Calculated properties

| crystal | space group | case | functional | remark | result |
|---|---|---|---|---|---|
| Co4AlSi3 | Im-3m | - | r2SCAN | - | energy of formation -0.45 eV per atom |
| Pd4TlSb12 | Im-3 | (310) slab | r2SCAN | perhaps lowered by a distortion | surface energy 0.47 J/m² |
| GdCrAs30Te16Se32 | Cm | - | r²SCAN+rVV10 | - | bulk modulus 27 GPa |
| Mg11CdZn12O24 | Pm | (10-1) slab | band alignment in G0W0 (on r²SCAN's bands) | - | ionisation energy by G0W0 8.09 eV; electron affinity by G0W0 at the most stable face 3.69 eV |
| Cu3O2(O2) | C2/c | (100) slab | r²SCAN+U+rVV10 | - | surface energy 1.39 J/m² |
| Na6Bi2O | C2/c | (112) slab | r²SCAN+rVV10 | - | work function 2.73 eV |
| Ru2GeSi | Pmma | - | r2SCAN | - | shear modulus 94 GPa; Young's modulus 251 GPa |
| Li4In6Se11 | C2 | - | r²SCAN+rVV10 | - | bulk modulus 34 GPa |
| Ca3Sc2Sn3 | P63/mcm | (11-22) slab | r2SCAN | - | work function 3.49 eV |
| PtOsP8F24 | R3m | - | HSE06+D3 | - | theoretical band gap with spin-orbit coupling 2.16 eV; density 3.33 g/cm³; energy above competing phases 98 meV/atom |
| LaNi2Rh3 | P6/mmm | - | r2SCAN | - | theoretical band gap 0.00 eV |
| Ba2PdAs | P21/m | (001) slab | r2SCAN | - | surface energy 0.24 J/m² |